Calculated properties

## Au₂AgPd₅In₂ (Pm)
PBE results
DOS near EF (about ±0.4 eV): 0.452 states/eV per atom

## B3N2P (P3m1)
PBEsol results
DOS near EF (about ±0.4 eV): 0.059 states/eV per atom
G_Hill: 189.5 GPa
E_VRH: 455.1 GPa
elastic stiffness constant C11: 464.9 GPa
elastic stiffness constant C12: 76.37 GPa
elastic stiffness constant C13: 146.2 GPa

## CoNiCu (P3m1)
revTPSS results
DOS near EF (about ±0.4 eV): 1.004 states/eV per atom
spin polarization P close to the Fermi level: -65.03 %
highest spin magnetic moment among all atomic sites: 1.655 Bohr magnetons

## WTiMoS6 (P3m1)
rev-vdW-DF2 results
DOS near EF (about ±0.4 eV): 0.198 states/eV per atom

## Hf₂Ge (I4/mcm), neutral hafnium-site vacancy, 24-site supercell
r2SCAN results
DOS near EF (about ±0.4 eV): 0.590 states/eV per atom

## Pt₂GeSi (Pmc2₁), iron-for-platinum substitution (next to 4 Ge, 4 Pt and 2 Si), on 1 of 16 sublattice sites
r2SCAN results
DOS near EF (about ±0.4 eV): 0.247 states/eV per atom

## ZrTa₅C₆ (P3̄m1), nitrogen-for-carbon substitution (site 1 of 3), on 1 of 24 sublattice sites
PBEsol results
DOS near EF (about ±0.4 eV): 0.296 states/eV per atom

## Ti₂Ru₃RhAl₂ (I4̄m2)
PBE results
remark: doubtful
DOS near EF (about ±0.4 eV): 0.424 states/eV per atom

## W₂B (I4/mcm), neutral interstitial hydrogen, 24-atom simulation cell, -2% equibiaxial strain parallel to (001)
r2SCAN results
DOS near EF (about ±0.4 eV): 0.481 states/eV per atom

## AgGaSn₂O₆ (R3), neutral tin interstitial, 40-site supercell
r2SCAN results
remark: doubtful: the average over energy may be far from the value at the Fermi level itself, and can even change the other way
DOS near EF (about ±0.4 eV): 0.015 states/eV per atom

## CoNi₃Si₈ (Pm3̄m), aluminum-for-silicon substitution, x_Al = 12.5%
PBE results
remark: doubtful
DOS near EF (about ±0.4 eV): 0.227 states/eV per atom

## Zr₂CSe (R3̄m)
AM05 results
remark: doubtful
DOS near EF (about ±0.4 eV): 0.311 states/eV per atom

## SbVS₄ (P6̄m2), germanium-for-antimony substitution, on 1 of 4 sublattice sites
PBE+D3(BJ) results
DOS near EF (about ±0.4 eV): 0.538 states/eV per atom
spin polarization P close to the Fermi level: -13.11 %
highest spin magnetic moment among all atomic sites: 0.532 Bohr magnetons

## Ba₂TaSnO₆ (P4/mmm), neutral barium-site vacancy (site 2 of 3), 40-site supercell
r2SCAN+rVV10+SOC results
DOS near EF (about ±0.4 eV): 0.110 states/eV per atom

## CaPtSi₃ (I4mm), strontium-for-calcium substitution, on 1 of 5 sublattice sites
LDA results
DOS near EF (about ±0.4 eV): 0.291 states/eV per atom

## W₃Mo₂ (Fmmm), niobium-for-tungsten substitution (next to 2 Mo and 6 W), x_Nb = 4.76%
r2SCAN results
DOS near EF (about ±0.4 eV): 0.485 states/eV per atom